PBEsol gives the gamma-CuTi-type ZrAg (100) surface (8.6 Å thick film) a D(E) averaged from about 0.2 eV below to about 0.2 eV above EF of 0.918 states/eV per atom.
PBE predicts that the rhombohedral RuNi (10-10) surface (R-3m) (4.5 Å thick film) has a D(E) averaged from about 0.2 eV below to about 0.2 eV above EF of 2.049 states/eV per atom.
LDA predicts that a nanosheet of rhombohedral ScSbSeTe2 (R3m) (layer count 3) (remark: doubtful) has a D(E) averaged from about 0.2 eV below to about 0.2 eV above EF of 0.218 states/eV per atom.
r2SCAN gives the cubic molybdenum (001) surface (Im-3m) (11.1 Å thick film) a D(E) averaged from about 0.2 eV below to about 0.2 eV above EF of 0.945 states/eV per atom.
LDA gives LiSc2Pt (Fm-3m) a D(E) averaged from about 0.2 eV below to about 0.2 eV above EF of 0.739 states/eV per atom and a ⟨vF⟩ of 2.297 10⁵ m/s.
RPBE predicts that WMoSi4 (C2/m) has a D(E) averaged from about 0.2 eV below to about 0.2 eV above EF of 0.084 states/eV per atom.
optB88-vdW predicts that monoclinic FeTaSe4 (Cm) has a D(E) averaged from about 0.2 eV below to about 0.2 eV above EF of 0.307 states/eV per atom.
PBE predicts that orthorhombic CeLaAl2Si2 (Imm2) (remark: doubtful) has a D(E) averaged from about 0.2 eV below to about 0.2 eV above EF of 1.435 states/eV per atom.